crystal & space group & system & method & mean nearest-neighbor separation [Å] & film thickness measured between the outermost atomic centers [Å] & shortest nearest-neighbor distance [Å] \\
\hline
CsLi$_{2}$Sb & Pmmn, no. 59 & (100)-oriented surface, d$_{slab}$ = 19.1 Å & HSE & 2.955 & 17.43 & 2.618 \\